Computed values

r2SCAN meta-GGA predicts that the (110) surface of Aurivillius-phase SrBi2Ta2O9 in Cmc21 (ending in BiO over O) has an outer atoms move out from slab middle (Bi) of -0.24 Å and an outer atoms move out from slab middle (O) of -0.12 Å.
r2SCAN meta-GGA predicts that a disordered solid solution of Zn0.143Mg0.857V2O6 in C2/m has a volume of 11.2 Å³ per atom.
r2SCAN meta-GGA gives the (10-11) surface of MnCu4In in P63mc (ending in half a plane of Cu over 2 Cu and Mn) a work function of 4.36 eV.
r2SCAN+rVV10 with HSE06 band edges predicts that the V_Hg defect in MgHg4S5 in I-4m2 (4e position (0, 0, 0.2), grown under conditions most conducive to this defect) (remark: further charges may be stable) has a formation energy with Fermi level at valence band top (charge +4) of -0.18 eV, a formation energy with Fermi level at valence band top (charge +3) of 0.36 eV, a formation energy with Fermi level at valence band top (charge +2) of 0.39 eV, a formation energy with Fermi level at valence band top (charge +1) of 1.32 eV, a formation energy with Fermi level at valence band top (charge 0) of 1.55 eV and a formation energy with Fermi level at valence band top (charge -2) of 2.71 eV.